{"compound": "tetragonal (P42/nmc) ZrO2 with Ca on 6.25% of the cation sites and compensating vacancies on 3.12% of the O sites", "system": "clamped to the polar phase's (111) plane at 0% biaxial strain, in its own lowest orientation, one quasi-random Zr30Ca2O62 cell", "method": "r²SCAN+rVV10", "volume per cation site [Å³]": 33.81, "mean in-plane stress (positive if tensile) [GPa]": 0.9}
{"compound": "zinc-blende indium phosphide", "space_group": "F4̄3m, cubic", "system": "interstitial H atom next to an O-for-P substitution, charge +1, spin 1/2, about C3v symmetry, nucleus: In with 1 H at 2.42 Å and 3 P at 2.54 Å, 2.42 Å from the atom with the most spin", "method": "r²SCAN on HSE06 geometries", "remark": "this charge is never the stable one; the isotropic part lacks core polarization; in a test radical the isotropic part was over 25% off the all-electron value", "isotropic ¹¹⁵In hyperfine coupling a [MHz]": 1183, "axial ¹¹⁵In hyperfine coupling b (A∥ = a + 2b) [MHz]": 131}